Computed values

Within DFT (PBEsol), KZnN3O6 in R3 (on the lattice of KCdN3O6) (remark: doubtful: a control may not isolate what it is meant to, or may not be quite as described) is found to have a bulk modulus B0 of 15 GPa. Within rVV10, Eu4PdCuZn2 in P-6m2, no. 187 is found to have a magnetic moment per atom of 3.66 μ_B/atom.